DFT results

crystal & symmetry & case & method & remark & top zone-centre optical mode [cm^-1] \\
\hline
TiRhPt & Imm2 & - & PBEsol & without LO-TO splitting & 211 \\
AgSb3O6 & P2/m & on the lattice of AgBi3O6 & r2SCAN & without LO-TO splitting & 532 \\
MgZrNi$_{4}$ & F$\bar{4}$3m & - & MACE-MPA-0 (machine-learned potential) & without LO-TO splitting & 288 \\
CdN$_{6}$ & C2 & under uniaxial strain of +2.4% in the [100] direction & PBEsol & without LO-TO splitting & 2171 \\
Au$_{4}$Ga$_{3}$ & I4/mmm & - & PBEsol & without LO-TO splitting & 228 \\
Ca$_{4}$N$_{2}$Se & Cmcm & - & PBEsol & without LO-TO splitting & 502 \\
CuCdGaS$_{3}$ & Cm & - & SevenNet-l3i5 (machine-learned potential) & without LO-TO splitting & 340 \\
ScRhTe & F$\bar{4}$3m & biaxially strained by +2.25% in the (001) plane & HSE06 & without LO-TO splitting & 236 \\